Computed values

compound; case; method; remark; result
pre-reactive complex for Al(CH3)3 + Si(OH)(NH2)3 → Al(OSi(NH2)3)(CH3)2 + CH4 (gas phase); "singlet; second reactant: a molecular model of a silanol on nitride; surface modeled: silicon nitride"; ωB97X-D3(BJ); -; "Al-C bond length (bond that breaks during the reaction) 1.99 Å; Mayer bond order (MBO) of the Al–C bond cleaved during the reaction 1.00; H-O bond length (bond that breaks during the reaction) 0.97 Å; Mayer bond order (MBO) of the H–O bond cleaved during the reaction 0.91; r_Al–O (bond formed during the reaction) 3.68 Å; Mayer bond order of the Al–O bond formed in the reaction 0.00"
gas-phase reaction Al(CH3)3 + SiH3OSiOSiH3 → Al(Si(CH3)(OSiH3)2)(CH3)2; "second reactant: a molecular model of a twofold Si, which is a silylene; surface modeled: silica"; ωB97X-D3(BJ); the new group bends back onto the metal, which a surface may not allow; "r(Al···C) in the product (cleaved bond) 3.80 Å; Al-C Mayer BO (cleaved bond, product) 0.00; Al-Si distance in the product (new bond) 2.46 Å; Mayer's bond order for the new aluminum-silicon bond in the reaction product 0.85; Si-C distance in the product (new bond) 1.86 Å; Mayer's bond order for the new silicon-carbon bond in the reaction product 1.17"
reactant adduct in the vapor-phase ligand-exchange step Rh(CH2CHCH2)3 + Al(CH3)3 → Rh(CH2CHCH2)2(CH3) + Al(CH2CHCH2)(CH3)2; singlet state; ωB97X-D3(BJ); -; "r_Al–C (bond formed during the reaction) 2.99 Å; Mayer bond order of the Al–C bond formed in the reaction 0.00"
product adduct in the gas-phase ligand-exchange reaction of Al(C2H5)3 with AlH3 to give AlH(C2H5)2 and AlH2(C2H5); singlet state; ωB97X-D3(BJ); -; "r_Al–C (bond formed during the reaction) 1.95 Å; Mayer bond order of the Al–C bond formed in the reaction 1.06"
the reactant complex of the gas-phase ligand exchange In(CH3)3 + AlH(CH3)2 → InH(CH3)2 + Al(CH3)3; singlet; ωB97X-D3(BJ); -; "r_Al–C (bond formed during the reaction) 2.12 Å; Mayer bond order of the Al–C bond formed in the reaction 0.67"
gaseous AlMe2(OiPr); name: isopropoxodimethylaluminium (DMAI); ωB97X-D3(BJ); -; "center-to-ligand Al-C separation 1.944 Å; distance between the aluminum and oxygen atoms 1.702 Å; θ_C-Al-C 125 deg; min ∠C-Al-O 117 deg; maximum C–Al–O valence angle 118 deg"
reactant complex of the gas-phase reaction Al(CH3CH(CH3)O)(CH3)2 + SiH(OSiH3)3 → Al(Si(OSiH3)3)(CH3CH(CH3)O)(CH3) + CH4; "singlet; second reactant: a molecular model of a hydride; surface modeled: silica"; ωB97X-D3(BJ); -; "Al-C bond length (bond that breaks during the reaction) 1.95 Å; Mayer bond order (MBO) of the Al–C bond cleaved during the reaction 1.15; H-Si bond length (bond that breaks during the reaction) 1.47 Å; Mayer bond order (MBO) of the H–Si bond cleaved during the reaction 0.97; r_Al–Si (bond formed during the reaction) 3.24 Å; Mayer bond order of the Al–Si bond formed in the reaction 0.00"
gaseous AlMe3(NCMe); name: (acetonitrile)trimethylaluminium; ωB97X-D3(BJ); -; "center-to-ligand Al-C separation 1.974 Å; distance between the aluminum and nitrogen atoms 2.084 Å; θ_C-Al-C 117 deg; θ_C-Al-N 99 deg"
reactant complex of the gas-phase ligand exchange Rh(cod)Cp + AlCl3 → Rh(cod)Cl + AlCpCl2; "singlet; cod: 1,5-cyclooctadiene"; ωB97X-D3(BJ); -; "r_Al–C (bond formed during the reaction) 2.15 Å; Mayer bond order of the Al–C bond formed in the reaction 0.59"
reactant complex of the gas-phase ligand exchange ScCp3 + Al(CH3)3 → Sc(CH3)Cp2 + Al(CH3)2Cp; singlet state; ωB97X-D3(BJ); -; "r_Al–C (bond formed during the reaction) 2.50 Å; Mayer bond order of the Al–C bond formed in the reaction 0.30"
gaseous AlMe(NMe2)2; -; PBE0-D3(BJ); -; "Al-C bond length (central atom to ligand) 1.952 Å; Al-N bond length (central atom to ligand) 1.782 Å; IAO atomic charge at the Al centre 1.16 e; Bader charge of the central Al atom 2.38 e"
reactant complex of the gas-phase ligand exchange NiCp2 + AlCl3 → NiCpCl + AlCpCl2; spin multiplicity 3; ωB97X-D3(BJ); -; "r_Al–C (bond formed during the reaction) 2.18 Å; Mayer bond order of the Al–C bond formed in the reaction 0.53"